DFT results

Crystal & Symmetry & Method & Mixing energy relative to Cu$_{2}$CdGeTe$_{4}$ and Cu$_{2}$ZnGeTe$_{4}$ in the C2 structure [meV per atom] \\
\hline
Cu$_{4}$ZnCdGe$_{2}$Te$_{8}$ & #5 & DFT (r2SCAN) & 2.560 \\